r2SCAN+rVV10 predicts that K₆SbO₅Br (No. 216) has a calculated lowest direct bandgap of 1.54 eV and a calculated energy gap including spin-orbit interaction of 1.51 eV. r²SCAN gives the calcium aluminum phosphide CaAl₂P₂ (No. 194) a calculated lowest direct bandgap of 2.08 eV.